harmonic transition-state theory on rev-vdW-DF2 run on elementary step Ru(dmbd)(CO)3* → Ru(CO)3* + dmbd* on NH-precovered Ru(10-15) (5.9 NH/nm²), 1.69 nm² cell, dmbd: 2,3-dimethylbutadiene (remark: this method missed its lab check on clean surfaces' barriers; the layer rearranges into a higher form than its reference, and a lower one may exist; the search may have missed a lower arrangement of the layer; may be too fast, as any rise to the separated fragments isn't counted) finished: log10 of the reactive uptake coefficient at 300 °C, excluding site blocking by the layer = 0.0